## Y diffusion along the (10-12)[1-210] symmetric tilt grain boundary in hcp Ru
GGA-PBEsol results
remark: the same calculation in r2SCAN missed its lab check
excess energy of Y on a substitutional site over the most favorable Y configuration there: 0.00 eV
energy of substitutional Y paired with an Ru-site vacancy, relative to the lowest-energy Y state there: 1.03 eV

## Y diffusion in fcc Rh (bulk)
GGA-PBEsol results
remark: the same calculation in r2SCAN missed its lab check
excess energy of Y on a substitutional site over the most favorable Y configuration there: 0.00 eV
energy of substitutional Y paired with an Rh-site vacancy, relative to the lowest-energy Y state there: 1.53 eV